Compound	Symmetry	Case	Theory	Remark	Result
RhSi grown by thermal ALD on the Si-terminated (011) surface of MnP-type RhSi (lattice parameters b < a < c) with sequential pulses of Rh(acac)3 and then Si2H6	-	doses: 10 Pa for 2 s then 100 Pa for 10 s, with 5 s purges, acac: acetylacetonate	a mean-field microkinetic model on r2SCAN+rVV10//rev-vdW-DF2 (worse than guessing on published processes)	this model missed its lab check; growth from the precursor alone may be false; the model has no sink for the precursor's carbon, so any that stays limits growth; self-limited growth, with solid SiO2 favoured	net Rh growth per cycle (400 °C) 0.30 atoms/nm²; net Si growth per cycle (400 °C) 0.40 atoms/nm²
low-density non-crystalline InGaZnO4 (mass density 5.24 g/cm³)	-	In atom (bonded to 6 O; to 5 O without the defect; 3.34 Å from the defect) at an O vacancy (charge +2; the missing O was bonded to 2 In and 2 Zn; nearest metals Zn at 2.3 Å, In at 2.5 Å, Zn at 3.1 Å, Ga at 3.3 Å and In at 3.3 Å)	r2SCAN meta-GGA	not checked against measurements; a learned potential made the glass; without the cell's charged background, about 0.2 eV higher per unit of positive charge; with the core hole its sign may differ	initial-state In 1s binding-energy shift (relative to its element's mean in the defect-free film) 0.87 eV; initial-state In 1s binding-energy shift (relative to the same atom without the defect) 0.35 eV
single Ni vacancy on Si-terminated NiSi(011) (MnP type)	-	without reconstruction, thermodynamically most stable termination	r2SCAN meta-GGA	not checked against measurements	effective formation energy (against the bulk, stoichiometric crystal at 300 °C) 0.77 eV
ordered Hf0.5Zr0.5O2	Cmmm, #65	substitutional cobalt on the zirconium site	r2SCAN with HSE06 band edges	less sure for a partly filled d or f shell; the host's gap may be too narrow; this method missed its lab check	transition level above valence band (0/-1) 1.37 eV; transition level below conduction band (0/-1) 3.93 eV; transition level above valence band (-1/-2) 2.08 eV; transition level below conduction band (-1/-2) 3.22 eV
amorphous HfO2 capacitor with TaN(001) electrodes and 4.8 excess O atoms per nm²	-	N atom (bonded to 6 Ta at 2.15 to 2.28 Å; 4.4 Å into the electrode from the electrode's outer plane) in a stack	r2SCAN ΔSCF	atoms' shifts narrowly missed their lab check; one small model of the interface; the stack has a lower, rebuilt form	core-level N 1s binding energy (from the Fermi level, calibrated to one measured line) 397.98 eV; core-level N 1s binding-energy shift (relative to the mean line inside the electrode) -0.04 eV
Mo(110) with 0.9 Br per nm² on its terrace	-	etch step *MoBr + *Br → MoBr2(g) (the Mo is an adatom, and takes Br from the terrace), 1.12 nm² cell	RPBE//r2SCAN+rVV10	not checked against measurements; the initial surface has a lower form; the open-shell product is less sure	reaction energy (to the separated products) 4.47 eV
gallium nitride (GaN)	-	substitutional iron on the gallium site, orientation-averaged, defect charge +1, spin moment 4 μB, concentration 1·10²⁰ cm⁻³, neglecting scattering by free electrons and holes	r2SCAN + T-matrix and Boltzmann transport	this method missed its lab check on dopants that give free carriers; the defect's scattering is probably a little low; leaves out scattering by the defect's spin or reorientation; sensitive to a small gap between the defect's levels	lattice thermal conductivity at 300 K (free paths limited by boundaries to 20 nm) 17.9 W/(m K); lattice thermal conductivity at 300 K (free paths limited by boundaries to 100 nm) 42.0 W/(m K); lattice thermal conductivity at 300 K (free paths limited by boundaries to 1000 nm) 80.6 W/(m K)
Ta(CH3)3Cl2 + SiH2 → Ta(SiH2CH3)(CH3)2Cl2 (insertion, gas phase)	-	-	transition-state theory with Eckart tunneling on PW6B95-D3(BJ)//ωB97X-D3(BJ)	the same calculation in ωB97M-V missed its lab check on rates; a lower saddle may exist; may be far slower at low pressure	log10 of the rate constant in cm³ molecule⁻¹ s⁻¹ (100 °C, high-pressure limit) -15.2; log10 of the rate constant in cm³ molecule⁻¹ s⁻¹ (200 °C, high-pressure limit) -14.8; log10 of the rate constant in cm³ molecule⁻¹ s⁻¹ (300 °C, high-pressure limit) -14.4; log10 of the rate constant in cm³ molecule⁻¹ s⁻¹ (400 °C, high-pressure limit) -14.2
bare TiN(100)	-	surface Ti atom (bonded to 5 N, and to N of the adsorbate; 0.1 Å below the adsorbate-free surface's top heavy atom; one of 2 alike) beside the adsorbed product of the step Hf(NEtMe)4 → Hf(NEtMe)3* + NEtMe*, coverage 0.86 per nm²	RPBE ΔSCF on r2SCAN+rVV10 geometries	its lab check passed, but had no case like this; the product may have lower forms	core-level Ti 2p3/2 binding-energy shift (relative to the substrate's own line) -0.11 eV
amorphous SiO2 with 4.1 OH per nm²	-	H2 adsorbed on a full inhibitor layer of (diethylamino)trimethylsilane (bound by SiMe3(NEt2) + H* → SiC3H9* + C4H11N; 2.8 per nm²), 1.45 nm² cell	HSE06-D3(BJ)//r2SCAN+rVV10	r2SCAN+rVV10 missed its lab check on layers' densities and losses; one patch of a glass that a learned potential made; the slab has a lower form	molecular adsorption energy (negative if bound) -0.05 eV
4H-silicon carbide	P63mc, #186	substitutional phosphorus on the silicon site, 4H polytype, charge +1, on the Si site with 4 C at 1.88 to 1.89 Å, atom: Si with 4 C at 1.87 to 1.92 Å, 3.1 Å from the defect	PBEsol ΔSCF on r2SCAN geometries	such values missed their lab check; the frozen core may make Si's shifts 10 to 20% too large	core-level Si 2p binding-energy shift (relative to the same site in the perfect crystal) 0.48 eV; core-level Si 2p binding-energy shift (relative to the mean over Si's sites in the perfect crystal) 0.46 eV
CdI2-type iridium ditelluride	-	structure optimized with r2SCAN	HSE06 + Boltzmann transport with a constant relaxation time	the same calculation in r2SCAN missed its lab check on Hall coefficients for a constant mean free path; without dispersion, so weakly bound layers or chains may lie too far apart; the mean Hall coefficient's sign depends on the scattering that is assumed	ordinary weak-field Hall coefficient at 295 K (negative if electron-like) (field along a) -0.071 ×10⁻¹⁰ m³/C; ordinary weak-field Hall coefficient at 295 K (negative if electron-like) (field along c) 0.906 ×10⁻¹⁰ m³/C; ordinary weak-field Hall coefficient at 295 K (negative if electron-like) (averaged over directions) 0.255 ×10⁻¹⁰ m³/C
Sn(NMe2)4 adsorbed on Si(100)-(2×1), with one H on each dimer atom	-	coverage 0.85 per nm², reacted: split into SnC6H18N3 (on Si) and C2H6N (on Si), 1 Sn-N bond opened	rev-vdW-DF2//r2SCAN+rVV10	not checked against measurements; other products may be lower	reactive adsorption energy from the gas (negative if exothermic) -1.17 eV
C	Fd-3m	slip by 1/6[11-2] on (111), in the glide set	PBEsol on r2SCAN geometries	not checked against measurements	unstable stacking fault energy (relaxed only along the normal) 5606 mJ/m²; fault energy after the whole slip (relaxed only along the normal) 250 mJ/m²
amorphous Ta3N5	-	reaction Ta-N + HF → Ta-F + H-N of one molecule with one Ta-N bond, at one 1.91 Å bond picked as typical, with the attacked Ta bonded to 5 N, and the leaving N to 3 Ta at angles of 118° and 127° to the bond, in the product	r2SCAN+rVV10	a learned potential made the glass; other bonds change too; the molecule splits at another bond first; the attacked bond doesn't fully break	distance from the attacked Ta to the leaving N 2.06 Å; distance from the attacked Ta to the molecule's F 2.29 Å; distance from the molecule's F to the transferred H 1.85 Å; distance from the leaving N to the transferred H 1.04 Å
p(2×2)-O/Ir(111) (0.25 ML, fcc hollow)	-	surface Ir atom (bonded to 9 Ir, and to Co of the adsorbate; 1.2 Å below the adsorbate-free surface's top heavy atom; one of 2 alike) beside reacted dicobalt hexacarbonyl tert-butylacetylene (split into C10H10Co2O4 (on Ir), CO (on Ir and O) and CO2 (with O from the slab, with no bond to the surface)), θ = 0.98 nm⁻²	RPBE ΔSCF on r2SCAN+rVV10 geometries	its lab check passed, but had no case like this; other products may be lower	core-level Ir 4f7/2 binding energy (from the Fermi level, calibrated to one measured line) 60.35 eV; core-level Ir 4f7/2 binding-energy shift (relative to the substrate's own line) -0.46 eV